DFT results

wurtzite Al0.67Sc0.33N with Ti on 2.08% of the cation sites and C on 2.08% of the anion sites, stress-free, one quasi-random Al31Sc16TiCN47 cell / r2SCAN / longitudinal wave velocity along the c axis at constant electric displacement 8.74 km s⁻¹
wurtzite ZnO:Sc with 4.17% cation-site substitution and 2.08% of cation sites vacant for charge compensation, fully relaxed, single Zn45Sc2O48 SQS / LDA (remark: not checked against measurements) / longitudinal wave velocity along the c axis at constant electric displacement 5.87 km s⁻¹
wurtzite AlN co-doped with Mg (16.7% of cation sites) and Hf (16.7% of cation sites), (0001) film, -3% epitaxial strain, one Al32Mg8Hf8N48 SQS supercell / PBEsol (remark: not checked against measurements) / longitudinal wave velocity along the c axis at constant electric displacement 7.96 km s⁻¹
wurtzite GaN with La on 4.17% of the cation sites, stress-free, one quasi-random Ga46La2N48 cell / HSE06 (remark: not checked against measurements) / longitudinal wave velocity along the c axis at constant electric displacement 7.79 km s⁻¹